Formula & Method & Remark & Relative energy at the most stable site, ½ N2 reference [eV] & Energy of the deepest site relative to adsorption on the pristine sheet [eV] \\
\hline
one N atom on unsupported monolayer graphene containing a six-atom ring vacancy with substitutional O at its 6 edge sites & HSE06-D3(BJ) on r2SCAN+rVV10 geometries & barely checked against measurements; bonds of the sheet break open; new bonds form within the sheet & 1.87 & -2.59 \\